Within rev-vdW-DF2, CF3CCHC(CF3)O* → CF3CCHC(CF2)O* + F* on the Al-terminated θ-CuAl2(001) surface (remark: not checked against measurements; the surface itself rearranges) is found to have a reaction energy (each species adsorbed separately) of -1.98 eV.
MoF6 adsorbed on a full inhibitor layer of acetic acid (bound by AcOH → C2H3O2* + ½ H2; 5.6 per nm²), less one molecule per cell, on bare TiN(100) surface (1.78 nm² surface unit cell, gas-phase pressure of 10 Pa) was studied in transition-state theory on rev-vdW-DF2//r²SCAN+rVV10 (remark: not checked against measurements; with estimated vibrations), where its log10 of the equilibrium fractional coverage by the intact molecule, ignoring reactions (400 °C) equals 0.0.
WF6 adsorbed on a full inhibitor layer of acetic acid (bound by AcOH + OH* → C2H3O2* + H2O; 3.4 per nm²) on amorphous SiO2 surface bearing 4.1 OH groups per nm² (simulation cell cross-section 1.45 nm²) was studied in optB88-vdW//r²SCAN+rVV10 (remark: not checked against measurements; one patch of a glass that a learned potential made; the slab has a lower form), where its molecular adsorption energy (negative if bound) equals -0.51 eV.
A lattice vacancy (V_Ru) in Ru (elemental ruthenium) (space group P63/mmc) was studied in PBEsol + transition-state theory with r²SCAN vibrations (remark: the same calculation in r2SCAN missed its lab check on diffusion in compounds, but not in pure metals), where its log10 of the defect's own diffusion coefficient in cm²/s at 300 °C (along c) equals -22.4.
the gas-phase dissociative electron attachment e⁻ + InMeCl2 → InCl2 + CH3⁻ was studied in B2GP-PLYP-D3(BJ)//ωB97X-D3(BJ) (remark: not checked against measurements), where its thermochemical threshold energy at 0 K equals 2.66 eV.
Within r²SCAN-D4//ωB97X-D3(BJ), gaseous Rh(CO)(CNMe)⁺ (singlet, cation of: carbonyl(methyl isocyanide)rhodium) (remark: a ground state's spin is unsure) is found to have an electronic energy of the triplet relative to the singlet of 0.16 eV.
the [Ce(H3SiO4)(H2O)7]²⁺ complex in water (dodecahedral, doublet, ligand bound by 1 O, protonated at O ×3; ligand, in any protonation state: silicate) was studied in B3LYP-D4/C-PCM with no outer waters, where its bond length from Ce to the ligand's O equals 2.302 Å, its shortest bond length from Ce to water equals 2.582 Å and its longest bond length from Ce to water equals 2.639 Å.
Within transition-state theory on rev-vdW-DF2//r²SCAN+rVV10, the reaction C7H5O* + H2O → benzaldehyde + OH* at a full inhibitor layer of benzaldehyde (bound by benzaldehyde → C7H5O* + ½ H2; 2.0 per nm²) on W (110), bare (1.48 nm² surface unit cell, gas-phase pressure of 10 Pa) (remark: r2SCAN+rVV10 missed its lab check on layers' densities and losses; includes a rearrangement of the surface; the loss may only thin the layer) is found to have a log10 of the net rate per site in s⁻¹, ignoring competing reactions (150 °C) of -31.3, a log10 of the net rate per site in s⁻¹, ignoring competing reactions (250 °C) of -22.0, a log10 of the net rate per site in s⁻¹, ignoring competing reactions (350 °C) of -17.0 and a log10 of the net rate per site in s⁻¹, ignoring competing reactions (450 °C) of -13.5.
P substituting for C (P_C) in 3C-carborundum (q = +1, defect density 1×10²⁰ cm⁻³, without phonon-carrier scattering) was studied in r²SCAN + T-matrix and Boltzmann transport (remark: this method missed its lab check on dopants that give free carriers; the defect's scattering is probably a little low; may not be converged in the phonon mesh), where its lattice thermal conductivity at 300 K (with only the defect's force-constant change) equals 384 W/(m K).
Within transition-state theory on rev-vdW-DF2//r²SCAN+rVV10, the reaction O-H* + BCl3 → O-BCl2* + HCl on amorphous Si2N2O slab bearing NH2 (1.7 nm⁻²), OH (3.4 nm⁻²) and NH (3.4 nm⁻²) (1.18 nm² surface unit cell, gas-phase pressure of 10 Pa) (remark: this method missed its lab check on sticking probabilities; a lower path may exist; a proton moves first, over the path's highest saddle; includes a surface proton's move; its edge-sharing tetrahedra may be unusually reactive; one patch of a glass that a learned potential made; the slab has a lower form) is found to have a Arrhenius activation energy of the reaction from the adsorbed state (250 °C) of 0.24 eV and a log10 of the rate constant of the reaction from the adsorbed state in s⁻¹ (250 °C) of 10.9.
the gas-phase dissociative ionization e⁻ + ZnH(NEtMe) → ZnH⁺ + NEtMe + 2 e⁻ was studied in CCSD(T)//ωB97X-D3(BJ) (remark: not checked against measurements), where its thermochemical threshold energy at 0 K equals 11.08 eV.
The etch step (*Ge)2(*GeH)Si(OH) + H2O(g) + H2O(g) → (*Ge)2Si(OH)2 + *GeH2 + H2O(g) (H2O breaking the Si-Ge dimer bond, with a second H2O as the proton's relay) on Si0.5Ge0.5(100)-(2×1):H (one H per dimer atom) (reacting Si: initial d(Si-O) = 1.66 Å, d(Si-Ge) = 2.39, 2.39, 2.46 Å, 2.46 Å bond broken, 1.22 nm² supercell) was studied in transition-state theory on r²SCAN+rVV10 (remark: this method missed its lab check on barriers; one random arrangement of the alloy), where its log10 of the rate constant of crossing the barrier in s⁻¹ (from the adsorbed state, 25 °C) equals -3.8, its log10 of the rate constant of crossing the barrier in s⁻¹ (from the adsorbed state, 250 °C) equals 2.5 and its log10 of the rate constant of crossing the barrier in s⁻¹ (from the adsorbed state, 600 °C) equals 5.9.
Within r2SCAN, an In atom (with a share of the trapped electrons; neighbours O at 2.13, 2.13 and 2.26 Å; nearest metal In at 2.81 Å; 1.49 Å from the defect) at an O vacancy (charge 0; the missing O was bonded to 3 In; nearest metals In at 1.5 Å, In at 2.1 Å, In at 2.5 Å, Zn at 2.8 Å and Zn at 3.3 Å) in a-InGaZnO (In:Ga:Zn = 4:2:3) (remark: such values missed their lab check, which had only other elements; a learned potential made the glass) is found to have a quadrupole coupling C_Q of ¹¹⁵In of 268 MHz and a field-gradient asymmetry η of 0.48.
Within r2SCAN, an interstitial N atom (N_i) in monoclinic zirconium oxide (space group P21/c) (charge +1, C1 symmetry, atom: the defect's N, with 2 O and 2 Zr as neighbours) is found to have an on-site force constant (stiffest axis, with all other atoms held) of 26.5 eV/Å², an on-site force constant (middle axis, with all other atoms held) of 16.8 eV/Å² and an on-site force constant (softest axis, with all other atoms held) of 13.3 eV/Å².
The reaction Si-Si + NH3 → Si-NH2 + H-Si of one molecule with one Si-Si bond in amorphous hydrogenated silicon carbide (a-SiC:H) containing 42 at.% hydrogen (Si40C44H60 model) (at one 2.39 Å bond picked for a low product, with the attacked Si bonded to 1 H, 2 C and 1 Si, and the leaving Si to 2 C and 2 Si at angles of 95°, 115° and 130° to the bond) was studied in r²SCAN+rVV10 (remark: the glass is a bond-switching model), where its zero-point correction to the reaction energy (from the free gas and the empty glass) equals 0.01 eV.
The Li-Si pair (Li_Zn–Si_Ga) in InGaZnO4 (indium gallium zinc oxide) (space group P2/m) (Ga and Zn ordered in rows, charge 0, atom: O with 1 Si at 1.64 Å, 1 Ga at 1.95 Å and 1 Li at 2.19 Å, 1.6 Å from the defect) was studied in r2SCAN, where its Bader charge of O (ground state) equals -1.52 e and its change in the Bader charge of O (from the perfect crystal) equals -0.22 e.